Q: What does r²SCAN+rVV10 give for an m-Hf$_{0.5}$Zr$_{0.5}$O$_2$ (011) slab in vacuum (P21/c, 8 cation layers) (interleaved Hf and Zr planes, top and bottom surfaces each with 3 HCl adsorbed per 38 Å² cell) (remark: not checked against measurements; some molecules are loosely bound and turn easily; sensitive to the arrangement of H)?
A: The mean bond length of OH bound to 3 cations (at the face with the lower vacuum level) is 2.24 Å, the mean Bader charge of OH bound to 3 cations (at the face with the lower vacuum level) is -0.70 e, the mean bond length of H2O bound to 1 cation (at the face with the lower vacuum level) is 2.27 Å and the mean Bader charge of H2O bound to 1 cation (at the face with the lower vacuum level) is 0.03 e.